DFT results

[DFT (PBEsol)] cubic WZnSrBaO6 (F-43m) (remark: doubtful: the cell and its end members may not have kept one structure): ΔH_mix relative to Sr2ZnWO6 (Fm-3m) and Ba2ZnWO6 (Fm-3m) = 5.879 meV atom⁻¹